{"formula": "trigonal Eu1 Mn2 Sb2", "sg": "P-3m1", "xc": "DFT (r2SCAN)", "remark": "not the ground state; doubtful", "lowest optical phonon at the zone centre (negative if imaginary) [cm⁻¹]": 65.76}
{"formula": "Hf2PtSe6", "sg": "P-3m1", "xc": "optB88-vdW", "lowest optical phonon at the zone centre (negative if imaginary) [cm⁻¹]": -28.12}
{"formula": "monoclinic Bi2 S2 Te1", "sg": "C2/m", "case": "+0.75% uniaxial strain along [100]", "xc": "rev-vdW-DF2", "lowest optical phonon at the zone centre (negative if imaginary) [cm⁻¹]": 46.23}
{"formula": "triclinic sulfurous anhydride (SO2)", "sg": "P1", "case": "at 2 GPa", "xc": "DFT (LDA)", "lowest optical phonon at the zone centre (negative if imaginary) [cm⁻¹]": 115.6}